Calculated properties

Within r2SCAN, Al on Hf's site next to Zr on Hf's site in monoclinic HfO2 (P21/c) (charge -1) is found to have a net atomic charge from Bader analysis for one O atom 0.7 Å from the center of the defect of -1.40 e, a net atomic charge from Bader analysis for one O atom 2.2 Å from the center of the defect of -1.38 e, an O Bader charge (mean of 2 atoms, 2.4 Å from defect centre) of -1.38 e, a net atomic charge from Bader analysis for one Hf atom 2.8 Å from the center of the defect of 2.64 e, a net atomic charge from Bader analysis for one O atom 2.9 Å from the center of the defect of -1.30 e and a Bader charge on a single O atom at 3.0 Å from the defect centre, the lower of 2 distinct values there of -1.36 e.